{"formula": "N on O's site with added F near the interface of amorphous SiO2 on amorphous InGaZnO4 (model 2)", "case": "3.5 Å into the amorphous InGaZnO4 from interface 1", "xc": "r2SCAN", "remark": "one site in one model; includes a wider rearrangement of the stack; an unsure charge correction; not checked against measurements", "binding energy relative to interstitial F 7.0 Å into amorphous InGaZnO4, bound positive, Fermi level at the amorphous InGaZnO4 valence band edge [eV]": 5.68, "fluorine binding energy with respect to interstitial F 7.0 Å into amorphous InGaZnO4 (positive = bound), Fermi level in the middle of the amorphous InGaZnO4 band gap [eV]": 2.61}